{"formula": "β-Si3N4", "case": "titanium-for-silicon substitution, charge -1, spin 1/2, about Cs symmetry, nucleus: N with 2 Si at 1.67 Å and 1 Ti at 1.94 Å, 1.94 Å from the atom with the most spin", "xc": "HSE", "principal component of A(¹⁴N) with the smallest absolute value [MHz]": -3.31, "¹⁴N A-tensor eigenvalue of intermediate magnitude [MHz]": -4.42, "A(¹⁴N) principal value (largest in magnitude) [MHz]": -5.95, "core spin-polarisation contribution to the ¹⁴N Fermi contact term [MHz]": 0.36}
{"formula": "wurtzite AlN", "sg": "P63mc", "case": "interstitial C, charge +1, spin 1/2, about Cs symmetry, nucleus: N with 1 C at 1.24 Å and 2 Al at 1.91 Å, with the most spin", "xc": "HSE", "principal component of A(¹⁴N) with the smallest absolute value [MHz]": -11.1, "¹⁴N A-tensor eigenvalue of intermediate magnitude [MHz]": -11.9, "A(¹⁴N) principal value (largest in magnitude) [MHz]": 63.7, "core spin-polarisation contribution to the ¹⁴N Fermi contact term [MHz]": -25.3}
{"formula": "wurtzite GaN", "case": "arsenic-for-gallium substitution, charge +1, spin 1/2, about C3v symmetry, nucleus: N with 3 Ga at 1.93 Å and 1 As at 2.16 Å, with the most spin", "xc": "HSE", "remark": "this charge is never the stable one", "principal component of A(¹⁴N) with the smallest absolute value [MHz]": 85.9, "¹⁴N A-tensor eigenvalue of intermediate magnitude [MHz]": 85.9, "A(¹⁴N) principal value (largest in magnitude) [MHz]": 138, "core spin-polarisation contribution to the ¹⁴N Fermi contact term [MHz]": -16.7}
{"formula": "alpha-quartz SiO2", "sg": "P3221", "case": "N on O's site next to interstitial H, charge -1, spin 1/2, about C1 symmetry, nucleus: N with 1 H at 1.08 Å and 2 Si at 1.67 Å, part of the defect, 1.08 Å from the atom with the most spin", "xc": "HSE", "remark": "this charge is never the stable one", "principal component of A(¹⁴N) with the smallest absolute value [MHz]": 58.1, "¹⁴N A-tensor eigenvalue of intermediate magnitude [MHz]": 58.1, "A(¹⁴N) principal value (largest in magnitude) [MHz]": 69.2, "core spin-polarisation contribution to the ¹⁴N Fermi contact term [MHz]": -2.55}